Calculated properties

We ran HSE06 on the (11-20) surface of Ag6Al (space group R-3) (3.8 Å film) (remark: doubtful: it includes the strain energy of another functional's geometry) and found that its surface energy is 0.95 J/m².
We ran r2SCAN on a neutral O interstitial in Ba8IrO2 (space group P-1) (33-atom cell) (remark: doubtful: the average over energy may be far from the value at the Fermi level itself, and can even change the other way) and found that its density of states within about 0.4 eV of the Fermi level is 0.789 states/eV per atom.
When the (100) surface of LiCdPSe4 (space group I-4) (6.2 Å film) is calculated with HISS+SOC, the electron affinity is 3.45 eV.
When Ti substituting for In in Li2InAlSe4 (space group I-42m) (1 in 4) is calculated with HSE06 (remark: doubtful), the calculated widest gap near the Fermi level is 2.139 eV.
We ran r2SCAN on As_{Si} in BaAu₃Si (space group P2₁/m) (1 in 6) and found that its density of states within about 0.4 eV of the Fermi level is 0.355 states/eV per atom.
When the TaPt₅ (100) surface (space group C2/m) (12.6 Å film) is calculated with PBEsol, the surface energy is 2.30 J/m².
We ran PBEsol on a (110) slab of SnSe (tin(II) selenide) (space group I4/mmm) (9.1 Å film) and found that its surface energy is 0.26 J/m².
When a neutral Sb vacancy in Cs3Rb2CuSb2 (space group R-3m) (32-atom cell) is calculated with HLE16, the net spin moment of the cell is 0.999 μB and the largest spin moment on one atom is 0.024 μB.
We ran MS-B86bl on the InGa₂N₂As (100) surface (space group Imm2) (3.4 Å film) and found that its calculated smallest direct gap is 0.499 eV.
We ran PBEsol on Ti₁₀B₃C₃Si₄ (space group P2/m) and found that its energy of formation is -0.72 eV per atom.
When Cu₂Au₇ (space group P3̄1m) is calculated with revTPSS, the density of states within about 0.4 eV of the Fermi level is 0.270 states/eV per atom.
We ran optPBE-vdW on Ga_{In} in Mg₃RhIn₃ (space group P6₃/mmc) (1 in 12) and found that its density of states within about 0.4 eV of the Fermi level is 0.399 states/eV per atom.
We ran GAM on Ir_{Mn} in Heusler MnCo₂Si (space group Fm3̄m) (1 in 8) (remark: doubtful: it includes the strain energy of another functional's geometry) and found that its substitution energy is 1.62 eV.
When a (112̄0) slab of VS (vanadium(II) sulfide) (space group P6̄m2) (6.2 Å film) is calculated with PBEsol+SOC, the work function is 4.04 eV.
We ran PBEsol on KRbCd₂Ir₂Cl₁₂ (space group C2) (remark: doubtful) and found that its hole mass (harmonic mean over directions) is 2.754 m_e.
When Mg2Zn2S3Se (space group Amm2) is calculated with PBEsol, the energy of formation is -1.05 eV per atom.
When the Hf₄IrAs (101) surface (space group P4/mcc) (8.4 Å film) is calculated with PBEsol, the surface energy is 1.96 J/m².
When Sr₂Zn₂In₅Ga (space group Amm2) is calculated with r2SCAN, the calculated band gap is 0.00 eV.
We ran PBEsol on La₃NbO₇ (space group C222₁) and found that its energy of formation is -3.36 eV per atom.
We ran HISS on a (001) film of Mg4In5Ga (about 14 Å thick (on the ordered crystal's own axes), with Hg for the outermost In) and found that its work function is 3.94 eV.
When Bi₄O₄TeS (space group Cmmm) is calculated with MACE-MPA-0 (machine-learned potential), the transverse speed of sound in a polycrystal is 1.501 km/s and the elastic Debye temperature is 188.6 K.
We ran r²SCAN+rVV10 on V substituting for Hf in Hf2Zr3TiN6 (space group C2/m) (1 in 6) and found that its density of states within about 0.4 eV of the Fermi level is 0.350 states/eV per atom, its spin polarisation near the Fermi level is -3.43 % and its largest spin moment on one atom is 1.791 μB.
When As_{Ga}⁰ (site 6 of 8) in Ga₈P₂As₃Sb₃ (space group Pm) (32-atom cell, from the pure elements) is calculated with LDA (remark: doubtful: it includes the strain energy of another functional's geometry), the defect formation energy is 1.73 eV.
We ran PBEsol on MgFe₃C (space group Pm3̄m) and found that its bulk modulus is 214 GPa.
We ran LDA on P_{O} (site 1 of 5) in CoC₁₄N₂H₁₈O₅ (space group Pm) (1 in 5) and found that its net spin moment of the cell is 0.000 μB and its largest spin moment on one atom is 0.025 μB.
When V_{Zn}⁰ in CaZn (space group Cmcm) (24-atom cell) is calculated with r²SCAN+D4, the density of states within about 0.4 eV of the Fermi level is 0.732 states/eV per atom.
When Ta₇Nb₇V₇C₁₂P₂ (space group R3) (far pair) is calculated with LDA, the density of states within about 0.4 eV of the Fermi level is 0.509 states/eV per atom.
We ran r2SCAN on In₂Ga₃PSb₄ (space group Cm) and found that its lattice constant a is 7.547 Å, its lattice constant b is 4.372 Å and its lattice constant c is 18.09 Å.
When Sc₅Sb₄Se (space group I4/m) is calculated with r2SCAN, the volume is 24.5 Å³ per atom.
We ran PET-OMat-S (machine-learned potential) on a (100) slab of RbCuCl₃ (rubidium copper trichloride) (space group I4/mcm) (14.1 Å film) and found that its surface energy is 0.08 J/m².
We ran EAM (force field) on the Ag₃Cu (112̄0) surface (space group P6̄m2) (7.0 Å film) (remark: doubtful: the cells may differ in a second way, such as a distortion that only some of them made, so their differences needn't come from the stated change) and found that its surface energy is 1.10 J/m².
When HfPd₅Cu₂ (space group I4/mmm) is calculated with r2SCAN, the lattice constant a is 4.047 Å, the lattice constant c is 14.19 Å, the density is 11.97 g/cm³, the mean distance to the nearest neighbour is 2.643 Å and the shortest distance between two atoms is 2.596 Å.